* a Wulff-shaped particle of α-PbO2-type (Pbcn) TiO2, with water at a chemical potential of -1.0 eV from a free molecule's energy at 0 K, from bulk and surface energies alone: one-shot HSE06 on r2SCAN+rVV10 orbitals and geometries (remark: the same calculation in r2SCAN+rVV10 missed its lab check; probably wrong, as the bulk phases come out in the wrong order) equivalent sphere diameter above which it is more stable than the rutile (P42/mnm) phase (at that phase's density) 43 nm